PET-MAD-S 1.6 (machine-learned potential) run on Hf3PtS8 (R-3m) finished: shear modulus (VRH average) = 27.23 GPa, VRH Young's modulus = 68.32 GPa, elastic tensor component C11 = 90.15 GPa, elastic tensor component C12 = 26.13 GPa, elastic tensor component C13 = 21.48 GPa, elastic tensor component C33 = 99.28 GPa
PET-MAD-S 1.6 (machine-learned potential) run on orthorhombic Cu-In-Bi compound Cu6InBi (Pmm2) finished: formation energy from the elements = 0.1 eV atom⁻¹
GW (G0W0@PBE) run on trigonal indium scandium nitride InScN2 (P3m1), at 6 GPa finished: theoretical bandgap = 2.3 eV
vdW-DF-cx run on rhombohedral Ga2Se2Te (R3m) (remark: doubtful: it includes the strain energy of another functional's geometry) finished: formation energy from the elements = -0.4 eV atom⁻¹